{"formula": "Sb2Te3", "sg": "R-3m", "case": "+0.75% [11-20] uniaxial strain", "xc": "PET-OMAD-S+D3(BJ) (machine-learned potential)", "wavenumber of the lowest-lying optical phonon at the Brillouin zone centre (negative if imaginary) [1/cm]": 57.68}